First-principles data

zircon-type hafnium orthosilicate, H–vacancy complex (H(i)–Va(O)), charge -2, spin 1/2, about C1 symmetry, nucleus: Hf with 1 H at 1.86 Å and 6 O at 2.20 to 2.64 Å, with the most spin
functional: DD-PBE0 on HSE06 geometries
Voronoi spin population of the atom: 0.355 electrons

ordered Hf0.5Zr0.5O2 (space group No. 7), Fe-on-Hf substitution, polar orthorhombic phase, Hf and Zr in alternate (001) planes, charge 0, spin 3, about C1 symmetry, nucleus: O with 2 Zr at 2.02 to 2.15 Å and 1 Fe at 2.03 Å, 2.03 Å from the atom with the most spin
functional: r2SCAN on HSE06 geometries
remark: a lower, rearranged state exists
Voronoi spin population of the atom: 0.141 electrons

silicon-I, C–Sb complex (C(i)–Sb(Si)), charge +2, spin 1/2, about Cs symmetry, nucleus: C with 3 Si at 1.77 to 1.85 Å, part of the defect and with the most spin
functional: r2SCAN on HSE06 geometries
Voronoi spin population of the atom: 0.474 electrons

hexagonal lanthana, Al-on-La substitution, charge +1, spin 1/2, about Cs symmetry, nucleus: La with 7 O at 2.35 to 2.74 Å, 2.74 Å from the atom with the most spin, mean of 2 alike
functional: DD-PBE0 on HSE06 geometries
Voronoi spin population of the atom: -0.005 electrons

4H-silicon carbide, W-on-Si substitution, 4H polytype, charge 0, spin 1, on the quasi-cubic site of Si, about C3v symmetry, nucleus: Si with 4 C at 1.87 to 1.89 Å, 3.13 Å from the atom with the most spin, mean of 6 alike
functional: r2SCAN on HSE06 geometries
Voronoi spin population of the atom: 0.023 electrons

ferroelectric orthorhombic hafnia, H–H complex (H(i)–H(i)), charge +1, spin 1/2, about C1 symmetry, nucleus: Hf with 7 O at 2.13 to 2.21 Å and 1 H at 2.45 Å, 2.59 Å from the atom with the most spin
functional: PBEsol on HSE06 geometries
remark: this charge is never the stable one; the electron may be partly the host's own
Voronoi spin population of the atom: 0.179 electrons

β-Si3N4 (space group P63/m), interstitial Fe, charge -2, spin 1, about Cs symmetry, nucleus: Si with 4 N at 1.71 to 1.74 Å, 3.69 Å from the atom with the most spin, mean of 2 alike
functional: r2SCAN on HSE06 geometries
Voronoi spin population of the atom: -0.001 electrons

zinc-blende Si0.5Ge0.5, interstitial C atom, an ordered alloy, charge +1, spin 1/2, about C2v symmetry, nucleus: Ge with 1 C at 1.88 Å and 2 Si at 2.33 Å, 1.88 Å from the atom with the most spin
functional: HSE
remark: sensitive to the k-mesh
Voronoi spin population of the atom: -0.002 electrons
PAW-sphere s spin population of the atom: -0.004 electrons
p-projected spin magnetization within the atom's PAW sphere: -0.014 electrons
d contribution to the site's PAW-sphere spin magnetisation: 0.014 electrons

wurtzite aluminum nitride (space group No. 186), P-on-N substitution, charge +1, spin 1/2, about C3v symmetry, nucleus: P with 4 Al at 2.22 to 2.42 Å, part of the defect and with the most spin
functional: HSE
Voronoi spin population of the atom: 0.516 electrons
PAW-sphere s spin population of the atom: 0.007 electrons
p-projected spin magnetization within the atom's PAW sphere: 0.315 electrons
d contribution to the site's PAW-sphere spin magnetisation: 0.002 electrons

bixbyite indium(III) oxide, Si–N complex (Si(In)–N(O)), charge +1, spin 1/2, on the In site with 6 O at a mean 2.19 Å, about C1 symmetry, nucleus: In with 1 N at 2.12 Å and 4 O at 2.17 to 2.22 Å, 2.12 Å from the atom with the most spin
functional: DD-PBE0 on HSE06 geometries
remark: this charge is never the stable one
Voronoi spin population of the atom: -0.005 electrons

diamond-cubic germanium (space group No. 227), monovacancy, at the measured lattice, charge -2, spin 1, about C3v symmetry, nucleus: Ge with 4 Ge at 2.46 to 2.52 Å, 4.44 Å from the atom with the most spin, mean of 3 alike
functional: DD-PBE0 on HSE06 geometries
remark: the ground state is unsure; probably depends on the cell's size; sensitive to the k-mesh
Voronoi spin population of the atom: 0.018 electrons

low quartz (silicon dioxide), F–Sn complex (F(i)–Sn(Si)), charge 0, spin 1/2, about C1 symmetry, nucleus: Sn with 4 O at 1.90 to 2.07 Å and 1 F at 2.02 Å, part of the defect, 2.07 Å from the atom with the most spin
functional: PBEsol on HSE06 geometries
remark: HSE06, which gave the structure, may spread the hole too far
Voronoi spin population of the atom: -0.008 electrons

IGZO (InGaZnO4) (space group No. 10), F–Al complex (F(i)–Al(Ga)), Ga and Zn ordered in rows, charge 0, spin 1/2, about C1 symmetry, nucleus: F with 1 Al at 1.78 Å and 2 Zn at 1.97 to 2.13 Å, part of the defect, 2.18 Å from the atom with the most spin
functional: PBEsol on HSE06 geometries
Voronoi spin population of the atom: 0.052 electrons

disilicon dinitride oxide (Si2N2O) (space group No. 36), vacant Si site, charge -1, spin 1/2, about C1 symmetry, nucleus: Si with 1 O at 1.63 Å and 3 N at 1.71 to 1.74 Å, 1.71 Å from the atom with the most spin, the lower in isotropic coupling's size of 2 such
functional: DD-PBE0 on HSE06 geometries
remark: this charge is never the stable one
Voronoi spin population of the atom: 0.009 electrons